Simulation summary

Calculations on an isolated pair of neutral Rh and W atoms (lowest electronic state found, classical scattering by the repulsive part of the potential, by centre-of-mass energy) with scalar-relativistic MP2 (remark: not checked against measurements; far from CCSD(T), as second order isn't enough) yield a σ_MT(E = 100 eV) of 4.70 Å². With scalar-relativistic LDA, we obtain for the isolated neutral Ne–Ge diatomic system (collision treated classically, repulsive wall only, lowest state found, as a function of relative translational energy) (remark: not checked against measurements) a σ_MT(E = 100 eV) of 2.69 Å², a σ_MT(E = 300 eV) of 1.61 Å², a σ_MT(E = 1000 eV) of 0.763 Å² and a σ_MT(E = 3000 eV) of 0.347 Å².